Simulation summary

We ran HSE06 (relaxed in HSE06) on H_i in a melt-quenched a-InGaZnO₄ model, dT/dt = -270 K/ps during the quench (electron chemical potential at the CBM, ½H₂ as the reservoir) (remark: a learned potential made the glass; the activation energy is too high, to judge by measurements) and found that its sample-to-sample σ of the lowest-site formation energy plus long-range migration barrier, q = +1 is 0.16 eV.